CaO, neutral O vacancy, rock-salt, charge 0 / CCSD(T) embedded in RPA+ (remark: this method missed its lab check) / formation energy referenced to half an isolated O<sub>2</sub> molecule 7.44 eV
fluorite-type CaF<sub>2</sub>, neutral V<sub>F</sub>, charge state 0, unpaired electrons: 1 / hybrid DFT (HSE06) (remark: not checked against measurements) / formation energy referenced to half an isolated F<sub>2</sub> molecule 6.85 eV